DFT results

amorphous SiOₓ with x = 1.5 (modelled as Si44O66), reaction Si-Si + H2 → Si-H + H-Si of one molecule with one Si-Si bond, at one 2.34 Å bond picked as typical, with the attacked Si bonded to 2 O and 2 Si, and the leaving Si to 4 Si at angles of 96°, 97° and 104° to the bond, with the molecule beside it, before it reacts
functional: r2SCAN+rVV10
remark: the glass is a bond-switching model
r(Si_attacked···Si_leaving): 2.34 Å
interatomic distance from the attacked Si center to the attacking H of the reacting molecule: 3.22 Å
distance d(H–H) between the molecule's attacking atom and the atom being transferred: 0.75 Å
Si(leaving)–H(transferred) distance: 2.80 Å